DFT results

F on O's site in amorphous Ga-Zn oxide (Ga:Zn = 5:1), at an O site originally bonded to Ga at 1.81 Å, Ga at 1.84 Å, Zn at 2.08 Å by r2SCAN meta-GGA (remark: a learned potential made the glass; not checked against measurements; one site in one model) => O vacancy filling energy relative to ½F2 (q = 0 empty, q = +1 filled, EF at the CBM, negative if exothermic) -3.68 eV, O vacancy filling energy relative to ½F2 (q = +2 empty, q = +1 filled, EF at the CBM, negative if exothermic) -4.61 eV
a-TiO2 (4.1 OH/nm²), reaction C4H9S* + H2O → BuSH + OH* at a full inhibitor layer of butanethiol (bound by BuSH + OH* → C4H9S* + H2O; 2.7 per nm²), 1.46 nm² cell, gas at 10 Pa by transition-state theory on rev-vdW-DF2//r2SCAN+rVV10 (remark: r2SCAN+rVV10 missed its lab check on layers' densities and losses; one patch of a glass that a learned potential made) => Arrhenius parameter Ea for the rate constant from the adsorbed state at 250 °C 0.51 eV, log10 of the rate constant from the adsorbed state in s⁻¹ at 250 °C 7.6, base-10 logarithm of the reverse rate coefficient in s⁻¹ at 250 °C 6.8, Arrhenius activation energy for desorption of the gaseous product at 250 °C 0.75 eV, 250 °C desorption rate constant of the gaseous product, as log10(k/s⁻¹) 10.1, log10 of the fraction of impinging molecules that react at 250 °C -2.1
L12 Ga3Sc, r2SCAN structure by r2SCAN + Boltzmann transport with a constant mean free path (remark: not checked against measurements) => three-axis average of the transverse orbital MR at a field-mean free path product of 100 T nm 1.2 %, three-axis average of the transverse orbital MR at a field-mean free path product of 1000 T nm 31 %, orbital Δρ/ρ (B ∥ I, three-axis average, Bℓ = 100 T nm) 0.95 %, orbital Δρ/ρ (B ∥ I, three-axis average, Bℓ = 1000 T nm) 19 %
missing-atom defect in the (211) surface of a bcc W crystal, in a larger cell of 165 sites, ideal cut by RPBE (remark: the same calculation in r2SCAN missed its lab check on pure metals' adatoms) => migration barrier parallel to [-111] 1.37 eV, migration barrier across [-111] 2.07 eV